Computed values

r2SCAN meta-GGA run on cubic HfRhIn (F-43m) finished: mean atomic volume = 21.1 Å3/atom